{"compound": "In3GaSe3S", "space_group": "P3m1", "system": "Sb substituting for Se (site 1 of 3), 1 in 12", "method": "PBE+D3", "remark": "doubtful: it includes the strain energy of another functional's geometry", "substitution energy [eV]": 2.07}
{"compound": "matlockite (PbFCl)", "system": "(1 0 0) facet, d_slab = 6.1 Å", "method": "DFT-PBEsol", "ionization energy [eV]": 6.25}
{"compound": "Mg2ZnAl2Si3N8", "space_group": "Pm", "method": "DFT-r2SCAN", "remark": "doubtful: it includes the strain energy of another functional's geometry", "mixing energy relative to Zn3Al2Si3N8 and Mg3Al2Si3N8 in the Pm structure [meV/atom]": -1.592}
{"compound": "MgCd5S3Se3", "space_group": "P3m1", "system": "neutral Cd vacancy (site 5 of 5), calculated in a cell of 36 atoms", "method": "DFT-PBE", "remark": "doubtful: the moment doesn't fit the electron count, so bands are partly filled on this k-mesh", "theoretical widest band gap in the vicinity of the Fermi level [eV]": 0.872, "theoretical E_gap (HOMO-LUMO) [eV]": 0.000}